First-principles data

r²SCAN+rVV10 gives TiO2(110) (rutile, initially clean) following 1:2 O-to-Cl exchange of 2.6 O/nm² (1.15 nm² supercell) (remark: a rebuilt layer, which a real surface needn't reach; from a provisional projection; sensitive to the slab's thickness) a mean ICOHP per Cl-Ti bond, added Cl with 1 Ti neighbors of -4.98 eV and an ICOBI_avg (Cl–Ti) for added Cl with 1 Cl–Ti bonds of 1.08.